{"compound": "Fe4Ni3PtSi16", "space_group": "P4/mmm", "method": "r2SCAN, Reuss's bound at 300 K", "Reuss bulk modulus at 300 K by r2SCAN [GPa]": 178.2}